Simulation summary

formula	symmetry	system	theory	DOS near E$_F$ (about ±0.2 eV) [states/eV per atom]
ordered CoGa$_{0.5}$Al$_{0.5}$	Fm-3m	-	r2SCAN+SOC	0.493
Ag$_4$Zn (110)	C2/m	film 10.2 angstroms in thickness	r2SCAN+SOC	0.308
CuLaPdY (110)	F-43m	film 5.0 angstroms in thickness	r2SCAN+SOC	0.898
γ-zirconium monohydride (101)	-	film 8.1 angstroms in thickness	DFT-LDA	0.824